We ran rev-vdW-DF2 on TaS2 in Fmm2 (on the lattice of TaSe2) and found that its average DOS within approximately ±0.2 eV of the Fermi level is 0.898 states/eV per atom and its Fermi velocity averaged over the Fermi surface is 2.199 10⁵ m/s.

When Pb3Ge2Sn in No. 119 (-2.25% biaxial strain in the (001) plane) is calculated with r²SCAN, the average DOS within approximately ±0.2 eV of the Fermi level is 0.244 states/eV per atom, the strain energy is 5.748 meV per atom and the avg. in-plane stress (+ = tension) is -1.062 GPa.

When Y8Pd in No. 189 is calculated with GGA-PBEsol, the average DOS within approximately ±0.2 eV of the Fermi level is 1.279 states/eV per atom.

We ran HSE06 on CaCu2Sn2 in No. 129 and found that its average DOS within approximately ±0.2 eV of the Fermi level is 0.338 states/eV per atom.

When V2MoFe in No. 225 is calculated with GGA-PBEsol, the average DOS within approximately ±0.2 eV of the Fermi level is 0.545 states/eV per atom, the isotropic shear modulus μ (Hill approximation) is 117.0 GPa, the Hill Young's modulus E_H is 303.5 GPa, the C11 is 473.7 GPa, the C12 is 135.9 GPa and the C44 is 91.23 GPa.

We ran GGA-PBEsol on Co2Cu3Pt3 in No. 6 (on the lattice of Co2Cu3Ni3) and found that its average DOS within approximately ±0.2 eV of the Fermi level is 0.881 states/eV per atom, its spin polarization near the Fermi level is -44.92 % and its maximum site-projected spin moment is 1.505 μ_B.

We ran revTPSS on FePd2Ni in No. 10 and found that its average DOS within approximately ±0.2 eV of the Fermi level is 0.914 states/eV per atom, its Fermi velocity averaged over the Fermi surface is 3.204 10⁵ m/s, its spin polarization near the Fermi level is -68.25 % and its maximum site-projected spin moment is 3.082 μ_B.

We ran r2SCAN+rVV10 on NbCoCu4 in No. 216 (+3% biaxial strain in the (001) plane, other dimensions held) (remark: doubtful: the average over energy may be far from the value at the Fermi level itself, and can even change the other way) and found that its average DOS within approximately ±0.2 eV of the Fermi level is 0.384 states/eV per atom.

We ran r²SCAN on RuAgCu2 in No. 10 (+3.6% biaxial strain in the (001) plane) and found that its average DOS within approximately ±0.2 eV of the Fermi level is 0.492 states/eV per atom, its Fermi velocity averaged over the Fermi surface is 4.752 10⁵ m/s, its strain energy is 35.12 meV per atom and its avg. in-plane stress (+ = tension) is 10.50 GPa.

In experiments on unstrained CuFeS2 (chalcopyrite, I-42d), the ordered moment is 3.9 μB (for Fe). When CuFeS2 in No. 115 (on the lattice of CuAlS2) is calculated with MS0, the average DOS within approximately ±0.2 eV of the Fermi level is 0.591 states/eV per atom, the Fermi velocity averaged over the Fermi surface is 2.838 10⁵ m/s, the spin polarization near the Fermi level is -19.77 % and the maximum site-projected spin moment is 3.593 μ_B.

We ran HSE06 on Nb4AlSn in No. 97 and found that its average DOS within approximately ±0.2 eV of the Fermi level is 0.662 states/eV per atom.

When MgLaNi2Al2 in No. 164 is calculated with GGA-PBEsol, the average DOS within approximately ±0.2 eV of the Fermi level is 0.687 states/eV per atom.